Crystal  Space group  Method  Formation energy [eV/atom]
SrNiCoSn2  P4/nmm  GGA-PBEsol  -0.32
CoVAl  I4mm  GGA-PBEsol  -0.34
Cu3NiTe4  P-43m  GGA-PBEsol  -0.02
Cu2HgPbSeTe3  Cm  GGA-PBEsol  -0.10